[PET-OMat-S (machine-learned potential)] PdAuIn3 (P2/m), 1/1 superlattice: average volume per atom = 22 A^3/atom